DFT results

At the HSE06@PBE level, Ge₂SnSiO₈ [P1] (-2.25% biaxial strain in the (001) plane) shows a theoretical band gap of 5.13 eV.